Computed values

[PBEsol] stannite Cu₂MgSnSe₄, in the Cu₂CdSnSe₄ lattice: ⟨dNN⟩ = 2.454 Å, mean Mg-site bond distance (CN = 4) = 2.601 Å
[PBEsol] copper chromium oxide CuCrO₂ in C2/m, +2.4% [001] uniaxial strain, lateral dimensions fixed: ⟨dNN⟩ = 1.904 Å, shortest O–neighbor distance in the first coordination shell = 1.877 Å, longest O–X distance (X = first-shell neighbor) = 1.988 Å